Simulation summary

formula  system  functional  remark  result
substitutional Pd on one Si site 3.1 Å below the Si-terminated PtSi(011) surface  lattice parameters b < a < c  BEEF-vdW on rescaled rev-vdW-DF2 geometries  the same calculation in rev-vdW-DF2 missed its lab check on pure metals  substitution energy E_sub (Pd on the Si site, elemental solid reference states) 0.84 eV; segregation energy ΔE_seg referenced to a like site 5.1 Å beneath the surface (negative values favour this site) 0.01 eV
the aqueous cleavage of the Si-Ge bond of SiH(OH)2-GeH3 (a cluster model of SiGe) by water (helped by NH3)  3 further explicit waters, etchant at 1 mol/L, associative path  LC-ωPBE-D3(BJ)/SMD//B3LYP-D4  this method missed its lab check; the change with temperature is unreliable; ωB97M-V's barriers for Ge and SiGe are far above those from measured etch rates  log10 of the Eyring rate constant per bond (s⁻¹) at 80 °C and 1 M etchant 3.6
gaseous Mo(NH2)4  -  ωB97X-D3(BJ)  -  net dipole moment 0.00 D
HI/monoclinic ZrO2(-111) adsorption system, bare surface  coverage 0.75 per nm², reacted: split into I (on Zr) and H (on O), 1 I-H bond opened  HSE06-D3//r²SCAN+rVV10  not checked against measurements; other products may be lower  reactive chemisorption energy, gas-phase reference (negative = exothermic) -2.42 eV
aqueous cleavage of the Si-Sb bond of SiH2(OH)-SbH2 (a cluster model of antimony-doped silicon) by HF2⁻ with NH4⁺  with 3 extra water molecules treated explicitly, 1 mol L⁻¹ preassembled etchant, via an associative pathway  LC-ωPBE-D3(BJ)/SMD//B3LYP-D4  this method missed its lab check; in ωB97M-V/SMD it lies below a neighboring minimum, so is no barrier from that side  free energy of the third activated complex (H transfer) relative to the sum of the individual reactant free energies at 25 °C 30.7 kJ/mol
polar orthorhombic (Pca21) ZrO2 with Gd on 12.5% of the cation sites and F on 6.25% of the anion sites  stress-free, one quasi-random Zr28Gd4O60F4 cell, lowest unconstrained path found for polarization reversal in 32 formula units  r²SCAN+rVV10  not checked against measurements  ferroelectric switching energy barrier 41.0 meV per formula unit
4H-SiC(000-1) surface with every top-layer C capped by one H, after 1.0 H per nm² are exchanged for I  0.98 nm² surface cell  r²SCAN+rVV10  on the hexagonally stacked one of this polytype's two terraces  no. of broken back bonds (whole cell) 0
diamond cubic Si  pair made of a Bi substitutional and a Se substitutional, overall spin moment 0 μB when the defect charge is +1, 1 μB when it is 0  DD-r²SCAN  it has rearranged away from the named sites; such values missed their lab check  photon energy of vertical emission on electron capture at charge +1, if radiative 0.17 eV; vertical photoionisation energy for electron release from charge state 0 0.27 eV; vertical emission energy for recombination of a valence band hole with the defect in charge state 0 0.88 eV; E_opt (vertical), hole photoionization to the valence band from charge +1 0.98 eV
gas-phase dissociative electron attachment e⁻ + MoCl2(NCMe)2 → MoCl(NCMe)2 + Cl⁻  NCMe: acetonitrile  r²SCAN-D4//ωB97X-D3(BJ)  not checked against measurements  thermochemical reaction threshold ΔE(0 K) -0.81 eV
SiO2(101) (α-cristobalite, 4.9 single silanols/nm²)  band of the torsion of NH2 bonded to Hf (mixed with the bend of OH bonded to Hf and Si; one mode per cell) at the reacting site after the step O-HfBr3* + NH3 → O-HfBr2(NH2)* + HBr (earlier: HfBr4 binds at O-H and loses Br as HBr), cell area 1.6 nm²  GGA-PBEsol  such values missed their lab check in r2SCAN+rVV10; another conformer than in r2SCAN+rVV10; the product may have lower forms; less sure, as it couples to atoms that were held  ν̃_harm 414 cm^-1
w-Al0.75Sc0.25N with 4.17% of the anion sites occupied by C and 4.17% by O  cell relaxed to zero stress, single Al36Sc12C2N44O2 SQS, all units switched together via the layered hexagonal phase  LDA  the same calculation in r2SCAN+rVV10 missed its lab check; real films switch at far lower fields  intrinsic coercive field from max. dE/dP along the path, forward switching 11.2 MV/cm; intrinsic E_c from the steepest slope of the path (backward) 11.6 MV/cm
cubic SrTiO3:Ce (Pm-3m) with Ce_Ti on 3.7% of Ti sites, 6.2×10²⁰ cm⁻³  periodic charge-neutral doping, pristine r2SCAN lattice constants, SOC not included  r²SCAN  the same calculation in HSE06 missed its lab check; forms that distort the whole host were lower  calculated E_g(doped) − E_g(undoped), taken between host-like band edges 0.052 eV